Task: estimate the DFT-HSE06 result for Ga on In's site near the interface of amorphous HfO2 on amorphous In2O3 (3.1 Å into the amorphous In2O3 from interface 1) (remark: one site in one model; the glass itself may hold the carrier; this method missed its lab check).
Answer: thermodynamic transition level ε(+2/0) relative to the valence band maximum of amorphous In2O3 1.61 eV